Calculated properties

Formula  Space group  Case  Theory  Remark  Result
wurtzite ZnO  -  Br diffusing interstitially, q=+1  RPA+ on HSE06's orbitals  In r2SCAN a form with the displaced host atom further from the guest, or the host further rearranged, lies up to 0.2 eV below the lowest compact form; this method missed its lab check  migration barrier (within the (0 0 1) plane) 0.62 eV
zinc blende GaAs  -  Fe diffusing interstitially, q=+1, unpaired electrons: 3  HSE06  The search reached its limit of time before it had tried every likely hop, so a lower path is likelier than usual  migration barrier (in all three dimensions) 0.47 eV
LiTaO3  R3c  P migration by the interstitial mechanism, rhombohedral, charge +3  r2SCAN  -  migration barrier (within the (0 0 1) plane) 3.62 eV; upper bound on the migration barrier (in all three dimensions) 3.93 eV
hexagonal BN  -  Ag diffusing interstitially, q=0, unpaired electrons: 1  r2SCAN  this method missed its lab check  migration barrier (within the (0 0 1) plane) 0.08 eV
GaSb  F-43m  K migration by the interstitial mechanism, zinc-blende, charge +1  r2SCAN  -  migration barrier (in all three dimensions) 1.47 eV
tetragonal Mn2B  I4/mcm  Mn migration by the vacancy mechanism, path: the easiest  r²SCAN on a learned potential's paths  -  migration barrier 1.67 eV
Y2O3  -  Y migration by the vacancy mechanism, bixbyite, charge -3  RPA+ on r²SCAN's orbitals  not checked against measurements  migration barrier (one hop, over the shortest distance, 3.52 Å) 3.12 eV
SiGe  -  Sb migration by the interstitial mechanism, ordered zinc-blende, charge -1  HSE06  -  migration barrier (within the (1 -1 -1) plane) 0.94 eV
orthorhombic Si<sub>2</sub>N<sub>2</sub>O  -  S diffusing interstitially, q=0  r2SCAN  -  migration barrier (along [0 0 1]) 0.55 eV; upper bound on the migration barrier (in all three dimensions) 3.20 eV
In2O3  -  Al migration by the interstitial mechanism, bixbyite, charge +3  CCSD(T) embedded in RPA+  this method missed its lab check  migration barrier (in all three dimensions) 1.64 eV
Ti3Al  P63/mmc  Ti migration by the vacancy mechanism, path: the easiest  r²SCAN on a learned potential's paths  -  migration barrier 1.24 eV
zinc blende ZnTe  -  Li diffusing interstitially, q=+1  RPA+ on HSE06's orbitals  this method missed its lab check  migration barrier (in all three dimensions) 0.34 eV